Calculated properties

Q: What does r2SCAN on r2SCAN+rVV10 geometries give for a surface Ru atom (bonded to H, 6 Al and 4 Ru, and to C and Ga of the adsorbate; 0.2 Å above the adsorbate-free surface's top heavy atom) beside intact adsorbed GaEt3 on bare RuAl(110) (coverage 1.00 per nm²) (remark: partly dissociated, with a bond stretched by over 18%; at best metastable, as a reacted form is lower)?
A: The Ru Bader charge (ground state) is -1.58 e and the QTAIM charge of Ru in the presence of the core hole, including the hole's charge is -1.42 e.

Task: estimate the r2SCAN on r2SCAN+rVV10 geometries result for a surface Ru atom (bonded to H and 9 Ru, and to C of the adsorbate; level with the adsorbate-free surface's top heavy atom) beside intact adsorbed CH2 on bare Ru(0001) (coverage 0.99 per nm²).
Answer: Ru Bader charge (ground state) 0.09 e and QTAIM charge of Ru in the presence of the core hole, including the hole's charge -0.20 e